Calculations on RbCuSi2 (P42/mmc) with r²SCAN yield a m$_{e}$* of 0.20 m_e.